DFT results

indium(II) sulfide (InS) [Pnnm] / TASK / hole effective mass (harmonic mean over directions) 0.788 mₑ
La2Ir3CuGa4 [P-4m2], +1% biaxial strain in the (110) plane / PBEsol / theoretical electronic band gap 0.00 eV
CuFe2IO6 [R3], on the lattice of CuNi2IO6 / r2SCAN / ⟨d_NN⟩ 1.957 Å / average distance from the Fe site to its 6 nearest neighbors 2.028 Å
AgAlIn4Se8 [P-42m] / HSE03 / theoretical minimum direct band gap 1.283 eV
Ti3Ni3PtAs4 [Cm] / r2SCAN / average distance from the As site to its first coordination shell 2.619 Å
AlCuTi2 [P21/m], +1.2% uniaxial strain along [100] / EAM (force field) (remark: doubtful: it relaxed to a cell whose proportions differ from the given one's by over 8%) / volume 16.1 Å^3/atom
Ti2NbVO8 [P2/m], +0.5% biaxial strain in the (001) plane / MACE-MPA-0 (machine-learned potential) / strain energy 0.444 meV/atom / avg. in-plane stress (+ = tension) 1.244 GPa
Ca3Ag2In [P4/mmm] / rMS-RPBEl / volume 27.5 Å^3/atom
InGaAl2Sb4 [P222] / PBEsol / lowest zone-center optical phonon frequency (negative if imaginary) 12.42 cm⁻¹
Co2FeGa [P4/mmm] / LDA / DOS near E_F (about ±0.2 eV) 0.546 states/eV per atom / average Fermi velocity 3.292 10⁵ m/s / degree of spin polarisation around E_F 3.26 % / maximum site-projected spin moment 2.591 Bohr magnetons / magneto-crystalline anisotropy energy per atom (positive values indicate an easy axis) -0.061 meV/atom / magnetocrystalline anisotropy energy density (positive for an easy axis) -0.892 MJ/m³
Pt2RuAl4 [R3m] / r2SCAN / enthalpy of formation -0.41 eV atom⁻¹
BiCl6Cs2Tl [Fm-3m] / vdW-DF2 / enthalpy of formation -1.88 eV atom⁻¹